Simulation summary

Crystal	Case	Method	Remark	Electron affinity E(optimized neutral) − E(optimized anion) [eV]
gaseous ScEtCl	name: chloro(ethyl)scandium	ωB97M-V//ωB97X-D3(BJ)	not checked against measurements	0.98
gaseous SiH2Me	name: dihydrido(methyl)silicon	CCSD(T)//ωB97X-D3(BJ)	-	1.12